PdPt3Si4 (Cm, no. 8)
functional: r2SCAN
formation energy: -0.65 eV/atom

Ti3Sb (Cmcm, no. 63)
functional: HSE06
calculated band gap E_g: 0.00 eV
experimental value: Ti3Sb (A15, Pm-3n): band gap = 0 eV (a metal, no gap)

IrNiPd4 (Amm2, no. 38), (001) in-plane biaxial strain of +1.5%, no out-of-plane cell relaxation
functional: PBEsol
mean nearest-neighbour distance: 2.669 Å
distance from iridium to the closest atom in its first coordination shell: 2.696 Å
maximum first-shell bond length around iridium: 2.781 Å

Bi2InGaC2O2 (P3m1, no. 156)
functional: PBEsol
lowest optical phonon frequency at Γ (imaginary shown as negative): 24.93 cm-1

La2Au3Al4Ge (P-4m2, no. 115), uniaxial [100] strain of -3%, laterally clamped
functional: HSE12+SOC
electronic DOS in a window of about ±0.2 eV centered on the Fermi energy: 0.282 states/eV per atom

h-WO3 (P6/mmm, no. 191), (11-20) biaxial strain, ε = -1%
functional: PBEsol
remark: doubtful
reciprocal of the direction-averaged inverse hole effective mass: 1.844 m_0

SnSSe (P6_3mc, no. 186)
functional: r2SCAN+D3(BJ)
average volume per atom: 24.7 Å³/atom

3R-MoSe2, uniaxial [0001] strain of +2%, laterally clamped
functional: HSE06+D3
mean nearest-neighbour distance: 2.507 Å
distance from selenium to the closest atom in its first coordination shell: 2.507 Å
maximum first-shell bond length around selenium: 2.508 Å

C4H12Si (Pnma, no. 62), at 4 GPa
functional: HSE06+D3
calculated E_g (direct): 7.939 eV

PbS (Pm-3m, no. 221), at 6 GPa
functional: PBEsol
mean Fermi speed: 5.901 10⁵ m/s

Cu4Al3 (R3, no. 146)
functional: AM05
electronic DOS in a window of about ±0.2 eV centered on the Fermi energy: 0.269 states/eV per atom

Sn2GeSSe5 (P3m1, no. 156)
functional: rVV10
Hill shear modulus: 14.05 GPa
aggregate Young's modulus Y (VRH): 37.32 GPa
C11: 87.86 GPa
C12: 34.37 GPa
C13: 24.67 GPa
C33: 31.98 GPa

KUF6 (R-3)
functional: r2SCAN
remark: doubtful
K_0: 18 GPa

LaRuC2 (Cmcm, no. 63)
functional: PBEsol
electronic DOS in a window of about ±0.2 eV centered on the Fermi energy: 0.568 states/eV per atom

CuAgZnBr4 (P1), P1 order with 67% unlike pairs
functional: r2SCAN
calculated band gap E_g: 1.45 eV

Xe (P6_3/mmc, no. 194)
functional: HSE06+D3
calculated band gap E_g: 7.38 eV
experimental value: Xe (solid): band gap = 9.3 eV (solid, at zero pressure)

AgAl6Sn (P4/mmm, no. 123), lattice parameters set to AgGa6Sn values
functional: PBEsol
remark: doubtful
electronic DOS in a window of about ±0.2 eV centered on the Fermi energy: 0.417 states/eV per atom

SrCa3S4 (Cmmm, no. 65)
functional: DD-PBE0
calculated E_g (direct): 3.750 eV

Be2Zn3S3Te2 (R3m), +5.4% shear strain between [0001] and [1-100]
functional: r2SCAN
reciprocal of the direction-averaged inverse hole effective mass: 0.338 m_0
elastic strain energy: 5.572 meV/atom
stress in shear: 1.578 GPa

Ag3HfF7 (Cm)
functional: r2SCAN
distance from silver to the closest atom in its first coordination shell: 2.282 Å
maximum first-shell bond length around silver: 2.970 Å

TaRh3Co3Al (Amm2, no. 38)
functional: PBEsol
formation energy: -0.30 eV/atom

Y2TaN3O (Immm, no. 71)
functional: HSE06
effective mass of electrons: 0.26 m_0

La2NBi (P4/nmm, no. 129)
functional: SevenNet-0 (machine-learned potential)
average volume per atom: 28.1 Å³/atom

Cd3MgS2Te2 (R3m)
functional: r2SCAN
effective mass of electrons: 0.14 m_0

Mg4Hg2STe5 (P3m1, no. 156)
functional: HSE06
average volume per atom: 25.6 Å³/atom

TiMnIrPt (Pmmm, no. 47)
functional: HSE06
total magnetic moment per atom: 0.95 μ_B/atom

NbMo (R-3m)
functional: LDA
formation energy: 0.27 eV/atom

C12H12Cl4N2Ni (P-1, no. 2)
functional: HISS
calculated band gap E_g: 3.01 eV

LaCeCu2Ge2 (P-6m2)
functional: MACE-MPA-0 (machine-learned potential)
lowest optical phonon frequency at Γ (imaginary shown as negative): 45.16 cm-1

Mg2Mn2S3Se (R3m, no. 160), lattice parameters set to Mg2Cd2S3Se values
functional: TASK
largest single-site spin moment (m_max): 4.581 μB

NbMnSe5 (P21/m)
functional: HSE06
remark: not the ground state; doubtful: it includes the strain energy of another functional's geometry
formation energy: -0.69 eV/atom

Mn2IrCo2PdGa2 (P-4m2, no. 115)
functional: r2SCAN
total magnetic moment per atom: 1.19 μ_B/atom